When Sn2Au5 (P4/mmm) is calculated with DFT (PBEsol), the bulk modulus is 112 GPa.

We ran DFT (r2SCAN) on Cu3Ti2Ca (P4/mmm) (lattice parameters set to CaTi2Ir3 values) and found that its magnetic moment is 0.29 μB per atom.

We ran PET-OMAD-S (machine-learned potential) on VPd2Au (P4/mmm) and found that its bulk modulus is 192 GPa.

We ran PBEsol+SOC on VS2 (vanadium(IV) sulfide) (P42/mnm) and found that its density of states within about 0.2 eV of the Fermi level is 0.775 states/eV per atom.